Computed values

Compound & Symmetry & Method & Calculated band gap [eV] \\
\hline
RbPuGeSe3 & P21/m & HSE06 hybrid DFT & 1.24 \\